manganese iron oxide MnFeO3 [C2, monoclinic] / PBE+U / formation energy: -1.76 eV per atom